Calculated properties

compound & symmetry & system & method & remark & result & experiment \\
\hline
tetragonal Ti2SiAsTe2 & No. 115 & - & HSE06+D3(BJ) & - & density of states within about 0.2 eV of the Fermi level 0.273 states/eV per atom & - \\
Pd2CuIn & I4/mmm & (100) surface, 10.1 Å film & r2SCAN & doubtful & density of states within about 0.2 eV of the Fermi level 0.360 states/eV per atom & - \\
tetragonal AgIn4(110) slab & No. 139 & t_film = 9.3 Å & WC & doubtful & density of states within about 0.2 eV of the Fermi level 0.453 states/eV per atom & - \\
monoclinic Sr3Au2In7(100) slab & No. 12 & t_film = 5.0 Å & r2SCAN & - & density of states within about 0.2 eV of the Fermi level 0.626 states/eV per atom & - \\
tetragonal Ba5O4 & No. 87 & - & r2SCAN & - & density of states within about 0.2 eV of the Fermi level 0.330 states/eV per atom & - \\
NiCu5Al4 & Cm & (010) surface, 8.1 Å film & PBEsol & - & density of states within about 0.2 eV of the Fermi level 0.418 states/eV per atom & - \\
rhombohedral BaCu2In(11-20) slab & No. 166 & t_film = 4.5 Å & HISS+SOC & - & density of states within about 0.2 eV of the Fermi level 0.744 states/eV per atom & - \\
CaNiPN & - & thin (100)-oriented layer, film thickness ~7 Å, plane indexed on the ordered lattice, Ba replacing the outermost Ca atoms & PBEsol & - & density of states within about 0.2 eV of the Fermi level 0.396 states/eV per atom & - \\
tetragonal BaIrRhP2(100) slab & No. 119 & t_film = 5.9 Å & PBEsol & - & density of states within about 0.2 eV of the Fermi level 0.550 states/eV per atom & - \\
orthorhombic Hf3Ti2C2N3(010) slab & No. 44 & t_film = 6.7 Å & PBEsol & - & density of states within about 0.2 eV of the Fermi level 0.291 states/eV per atom & - \\
monoclinic PtNi2(100) slab & No. 12 & t_film = 7.7 Å & PBEsol & - & density of states within about 0.2 eV of the Fermi level 1.609 states/eV per atom; spin polarisation near the Fermi level -66.12 %; largest spin moment on one atom 0.884 μB & - \\
orthorhombic Sc3GeTe2(001) slab & No. 70 & t_film = 6.0 Å & HSE06 & - & density of states within about 0.2 eV of the Fermi level 0.390 states/eV per atom & - \\
MgLa3Y2 & P4/mmm & (101) surface, 10.6 Å film & LDA & - & density of states within about 0.2 eV of the Fermi level 1.503 states/eV per atom & - \\
MnP-type WP & Pnma & - & PBEsol & - & density of states within about 0.2 eV of the Fermi level 0.396 states/eV per atom & - \\
CoPtZn2 & Fm-3m & (110) surface, 8.3 Å film & HSE06 & - & density of states within about 0.2 eV of the Fermi level 0.278 states/eV per atom; largest spin moment on one atom 1.949 μB & - \\
Fe4Al3Si & P4/mmm & (110) surface, 4.0 Å film & r2SCAN & - & density of states within about 0.2 eV of the Fermi level 0.571 states/eV per atom; largest spin moment on one atom 2.623 μB & - \\
HfVAu4 & P4/mmm & (110) surface, 7.4 Å film & PBEsol & - & density of states within about 0.2 eV of the Fermi level 0.765 states/eV per atom; spin polarisation near the Fermi level 21.78 %; largest spin moment on one atom 2.058 μB & - \\
IrAl3 & P42/mnm & (100) surface, 13.1 Å film & HSE06 & - & density of states within about 0.2 eV of the Fermi level 0.240 states/eV per atom & - \\
MoRuNi & - & thin (010)-oriented layer, film thickness ~8 Å, plane indexed on the ordered lattice, Ir replacing the outermost Ni atoms & HSE06 & - & density of states within about 0.2 eV of the Fermi level 0.802 states/eV per atom & - \\
tetragonal Hf2Rh2In & No. 127 & - & BLYP & doubtful & density of states within about 0.2 eV of the Fermi level 0.609 states/eV per atom & - \\
orthorhombic ScZr2Bi(110) slab & No. 63 & t_film = 8.3 Å & PBEsol & - & density of states within about 0.2 eV of the Fermi level 1.335 states/eV per atom & - \\
Mn3Sb & - & thin (111)-oriented layer, about 9 Å thick, with rhodium in place of the outermost manganese & r2SCAN & - & density of states within about 0.2 eV of the Fermi level 0.810 states/eV per atom; spin polarisation near the Fermi level 37.00 %; largest spin moment on one atom 3.181 μB & - \\
monoclinic TiTa2Ge3Si3(001) slab & No. 5 & t_film = 6.7 Å & PBEsol & - & density of states within about 0.2 eV of the Fermi level 0.963 states/eV per atom & - \\
WSTe & F-43m & (001) surface, 10.2 Å film & PBEsol & - & density of states within about 0.2 eV of the Fermi level 0.601 states/eV per atom & - \\
AgCd & Pm-3m & (110) surface, 7.0 Å film & PBEsol & doubtful & density of states within about 0.2 eV of the Fermi level 0.370 states/eV per atom & - \\
WCrB2 & I41md & (100) surface, 6.0 Å film & r2SCAN & - & density of states within about 0.2 eV of the Fermi level 0.632 states/eV per atom & - \\
Rh2Pd7 & P-31m & (10-10) surface, 16.3 Å film & HSE06 & - & density of states within about 0.2 eV of the Fermi level 1.099 states/eV per atom & - \\
TiRu2Si & - & thin (110)-oriented layer, about 15 Å thick, with germanium in place of the outermost silicon & HSE06 & - & density of states within about 0.2 eV of the Fermi level 0.188 states/eV per atom & - \\
LaRhSi & P213 & (001) surface, 12.7 Å film & r2SCAN & - & density of states within about 0.2 eV of the Fermi level 0.559 states/eV per atom & - \\
Hf4TiC5 & I4/m & (100) surface, 14.4 Å film & HSE06 & doubtful & density of states within about 0.2 eV of the Fermi level 0.073 states/eV per atom & - \\
monoclinic FeCr2Se4 & No. 12 & - & LDA & - & density of states within about 0.2 eV of the Fermi level 0.930 states/eV per atom; spin polarisation near the Fermi level -40.14 %; largest spin moment on one atom 3.187 μB & ordered moment = 3.4 μB (monoclinic, for Fe, neutron diffraction) \\
hexagonal Co3Ni3Cu(10-10) slab & No. 176 & t_film = 11.3 Å & r2SCAN & - & density of states within about 0.2 eV of the Fermi level 0.856 states/eV per atom; spin polarisation near the Fermi level -70.88 %; largest spin moment on one atom 2.152 μB & - \\